DFT results

Calculations on an O atom (bonded to 2 In and 2 Ga; 2.86 Å from the defect) at an O vacancy (charge 0; the missing O was bonded to 2 In and 1 Ga; nearest metals Ga at 1.6 Å, In at 2.0 Å, In at 2.6 Å, In at 3.1 Å and In at 3.4 Å) in amorphous indium gallium oxide with an atomic In:Ga ratio of 2:1 with HSE06 on r2SCAN geometries (remark: such values missed their lab check; a learned potential made the glass) yield a ¹⁷O quadrupolar coupling constant C_Q of -3.46 MHz.
With HSE06 on r2SCAN geometries, we obtain for an O atom (bonded to 3 Ga at 1.82 to 1.89 Å) in amorphous indium gallium oxide with an atomic In:Ga ratio of 1:5 (defect-free, quenched sample 6) (remark: such values missed their lab check; a learned potential made the glass) a ¹⁷O quadrupolar coupling constant C_Q of 5.42 MHz.